DFT results

- gas-phase formation of NiBrCl and HCl from NiCl2 and HBr by protonolysis: transition-state theory with Eckart tunneling on ωB97M-V//ωB97X-D3(BJ) (remark: this method missed its lab check on rates; overstated, as the saddle lies below the reactants) base-10 logarithm of the high-pressure-limit probability of reaction per collision at 100 °C -0.2, base-10 logarithm of the high-pressure-limit probability of reaction per collision at 200 °C -0.4, base-10 logarithm of the high-pressure-limit probability of reaction per collision at 300 °C -0.7, base-10 logarithm of the high-pressure-limit probability of reaction per collision at 400 °C -0.9